{"formula": "I4/mmm MoSi2(001) on P4/nmm BaHfN2(001)", "xc": "r²SCAN+rVV10", "remark": "this method failed a lab check: work of separation", "interface separation energy [J/m^2]": 0.740}
{"formula": "Ca₂Si (100) with a MgO (100) overlayer", "xc": "r²SCAN+rVV10", "interface separation energy [J/m^2]": 0.507, "minimum interfacial distance [Å]": 2.37, "interfacial dipole shift [eV]": -0.511}
{"formula": "HfS₂ (0001) with a K₂SiF₆ (111) overlayer", "xc": "r²SCAN+rVV10", "interface separation energy [J/m^2]": 0.208, "minimum interfacial distance [Å]": 3.15, "interfacial dipole shift [eV]": -0.283}
{"formula": "Fm-3m Al(111) on Cmc21 Si2N2O(010), fit 3", "xc": "r²SCAN+rVV10", "remark": "this method failed a lab check: work of separation", "interface separation energy [J/m^2]": 1.69}
{"formula": "Ta₆S (100) with a Li (110) overlayer", "xc": "r²SCAN+rVV10", "interface separation energy [J/m^2]": 1.91, "minimum interfacial distance [Å]": 2.30, "work function difference (film minus the substrate) [eV]": -0.665}
{"formula": "MoSe₂ (0001) with a SnF₄ (001) overlayer", "xc": "r²SCAN+rVV10", "interface separation energy [J/m^2]": 0.239, "minimum interfacial distance [Å]": 3.09, "interfacial dipole shift [eV]": 1.70}
{"formula": "rock salt-structured TiC (001)–Cu (001) interface", "experiment": "Cu on TiC: work of adhesion = 0.723 J/m² (ceramic, 1373 K, liquid Cu, after 180 min, literature surface tension, sessile drop contact angle)", "xc": "r²SCAN+rVV10", "work of interfacial separation per unit area [J/m^2]": 2.54, "work of adhesion (capped at twice the metal surface energy) [J/m^2]": 2.54, "equilibrium wetting angle θeq [°]": 75.1, "interfacial separation [Å]": 2.03}
{"formula": "Cu (110) with a TiSi₂ (010) (Cmcm) overlayer, coincidence cell 4", "xc": "r²SCAN+rVV10", "interface separation energy [J/m^2]": 3.68, "minimum interfacial distance [Å]": 2.28, "work function difference (film minus the substrate) [eV]": -0.866}
{"formula": "K₂PtCl₆ (111) with an InSe (0001) (P6₃/mmc) overlayer", "xc": "r²SCAN+rVV10", "interface separation energy [J/m^2]": 0.241, "minimum interfacial distance [Å]": 3.39, "interfacial dipole shift [eV]": 0.0975}
{"formula": "Fm-3m LaSe(100) on Pbcn W2C(101)", "xc": "r²SCAN+rVV10", "interface separation energy [J/m^2]": 1.99, "minimum interfacial distance [Å]": 2.51, "work function difference (film minus the substrate) [eV]": -2.23}
{"formula": "bilayer VGeTe3", "xc": "r²SCAN+rVV10", "remark": "this method failed a lab check: work of separation", "separation work [J/m^2]": 0.303}
{"formula": "Al₅C₃N (0001) with a ZnTiO₃ (0001) overlayer", "xc": "r²SCAN+rVV10", "interface separation energy [J/m^2]": 1.11, "minimum interfacial distance [Å]": 1.98, "interfacial dipole shift [eV]": 0.274}
{"formula": "4H SiC(10-10) on P63mc GaN(10-10)", "xc": "r²SCAN+rVV10", "interface separation energy [J/m^2]": 2.61, "minimum interfacial distance [Å]": 1.58, "interfacial dipole shift [eV]": 0.583}
{"formula": "TaN (112̄0) (ε-TaN type)–In (101) interface", "xc": "r²SCAN+rVV10", "work of interfacial separation per unit area [J/m^2]": 1.12, "work of adhesion (capped at twice the metal surface energy) [J/m^2]": 1.03, "equilibrium wetting angle θeq [°]": 0, "interfacial separation [Å]": 2.30}
{"formula": "Cu (110) with an YPt₂ (110) overlayer, coincidence cell 2", "xc": "r²SCAN+rVV10", "interface separation energy [J/m^2]": 3.20, "minimum interfacial distance [Å]": 2.42, "work function difference (film minus the substrate) [eV]": -0.0811}
{"formula": "Na₂PtO₂ (011) with an AlN (101̄0) overlayer", "xc": "r²SCAN+rVV10", "interface separation energy [J/m^2]": 1.94, "minimum interfacial distance [Å]": 1.96, "interfacial dipole shift [eV]": 4.10}
{"formula": "Pnma Ir3Si4(100) on Cmcm ScGe(010)", "xc": "r²SCAN+rVV10", "interface separation energy [J/m^2]": 2.58, "minimum interfacial distance [Å]": 2.42, "work function difference (film minus the substrate) [eV]": 1.95}
{"formula": "Bi₂O₂Se (101) with an Au (111) overlayer, coincidence cell 2", "xc": "r²SCAN+rVV10", "remark": "this method failed a lab check: work of separation", "interface separation energy [J/m^2]": 0.685}
{"formula": "orthorhombic perovskite-structured SrHfO₃ (001)–In (101) interface", "xc": "r²SCAN+rVV10", "remark": "this method failed a lab check: a work of adhesion's change between two substrates", "work of interfacial separation per unit area [J/m^2]": 0.790, "work of adhesion (capped at twice the metal surface energy) [J/m^2]": 0.786, "equilibrium wetting angle θeq [°]": 58.5}
{"formula": "ZnWO₄ (110) with a cubic CdS (110) overlayer", "xc": "r²SCAN+rVV10", "interface separation energy [J/m^2]": 0.554, "minimum interfacial distance [Å]": 2.26, "interfacial dipole shift [eV]": -0.723}
{"formula": "Fm-3m Cu(111) on P4/mmm BaNb7O9(001)", "xc": "r²SCAN+rVV10", "interface separation energy [J/m^2]": 1.36, "minimum interfacial distance [Å]": 2.48, "work function difference (film minus the substrate) [eV]": 1.97}
{"formula": "Cs₂ZrCl₆ (100) with an α-W (100) overlayer", "xc": "r²SCAN+rVV10", "remark": "this method failed a lab check: work of separation", "interface separation energy [J/m^2]": 0.375}
{"formula": "rhombohedral Ga₂O₃ (0001) with a Zr₂InN (0001) overlayer", "xc": "r²SCAN+rVV10", "remark": "this method failed a lab check: work of separation", "interface separation energy [J/m^2]": 2.30}
{"formula": "hexagonal La (0001) with a Ta₂B (101) overlayer", "xc": "r²SCAN+rVV10", "interface separation energy [J/m^2]": 3.12, "minimum interfacial distance [Å]": 2.67, "work function difference (film minus the substrate) [eV]": 0.312}